{"compound": "KCaCl3", "space_group": "Cmcm", "system": "Na substituting for Ca, 1 in 6", "method": "DD-r²SCANH", "remark": "doubtful: the step to a band edge, which was taken from another method's bands, may not hold here", "theoretical widest gap near the Fermi level [eV]": 6.683}
{"compound": "Cs2LiYI6", "space_group": "Fm-3m, cubic", "method": "HSE06", "theoretical widest gap near the Fermi level [eV]": 4.033, "theoretical gap between filled and empty levels [eV]": 4.033}
{"compound": "AgIn3P2Se2", "space_group": "P-4m2, tetragonal", "method": "HSE06", "theoretical widest gap near the Fermi level [eV]": 0.921, "theoretical gap between filled and empty levels [eV]": 0.921}
{"compound": "BeZn3O4", "space_group": "Pmn21, orthorhombic", "system": "Ag_Zn center (site 1 of 2), 1 of 12 replaced", "method": "DD-RSH-CAM", "remark": "doubtful", "theoretical widest gap near the Fermi level [eV]": 2.666}
{"compound": "InGa2P2Sb", "space_group": "Cm, monoclinic", "system": "neutral Sb_In center, periodic cell with 36 atoms", "method": "HSE06", "theoretical widest gap near the Fermi level [eV]": 0.611, "theoretical gap between filled and empty levels [eV]": 0.611}
{"compound": "ZnGa2O4", "space_group": "I41/amd", "method": "PBEsol", "theoretical widest gap near the Fermi level [eV]": 2.470, "theoretical gap between filled and empty levels [eV]": 2.470}
{"compound": "CsAsH", "space_group": "C2/m", "system": "neutral H vacancy, 54-atom cell", "method": "HSE06", "remark": "doubtful", "theoretical widest gap near the Fermi level [eV]": 0.664, "theoretical gap between filled and empty levels [eV]": 0.664}
{"compound": "InSiS3", "system": "neutral V_In center in a sheet, periodic cell with 30 atoms", "method": "HSE06", "theoretical widest gap near the Fermi level [eV]": 1.364, "theoretical gap between filled and empty levels [eV]": 0.000}